Computed values

According to vdW-DF-C09, intermetallic Rh2CdAu3Zn6 (space group No. 107) has a density of states within about 0.4 eV of the Fermi energy of 0.271 states/eV per atom.